When a Te–vacancy defect pair (Te_{P}–V_{Ga}) in GaP (charge -1, spin 1/2, about Cs symmetry, nucleus: P with 4 Ga at 2.36 to 2.38 Å, 3.79 Å from the atom with the most spin) is calculated with r2SCAN on HSE06 geometries (remark: the isotropic part lacks core polarization), the isotropic ³¹P hyperfine coupling a is 45.0 MHz and the axial ³¹P hyperfine coupling b (A∥ = a + 2b) is 15.5 MHz.

We ran r2SCAN on HSE06 geometries on a P–Si defect pair (P_{In}–Si_{In}) in InP (charge +2, spin 1/2, about Cs symmetry, nucleus: P with 1 Si at 2.29 Å and 3 In at 2.62 Å, 3.78 Å from the atom with the most spin) (remark: the isotropic part lacks core polarization) and found that its isotropic ³¹P hyperfine coupling a is 72.9 MHz and its axial ³¹P hyperfine coupling b (A∥ = a + 2b) is 9.57 MHz.